AgBC4N4 (P-43m) / PBEsol / Poisson's ratio (Hill average): 0.451 / longitudinal speed of sound in a polycrystal: 4.895 km/s
cubic Ac2FeNaO6 (Fm-3m, no. 225) / PBEsol (remark: not the ground state) / Poisson's ratio (Hill average): 0.290 / longitudinal speed of sound in a polycrystal: 5.378 km/s / transverse speed of sound in a polycrystal: 2.927 km/s / elastic Debye temperature: 421.6 K